{"compound": "amorphous In93Zn7 oxide", "method": "r2SCAN+rVV10", "remark": "a learned potential made the glass", "high-frequency dielectric constant ε∞": 4.55, "zero-frequency dielectric constant": 16.5}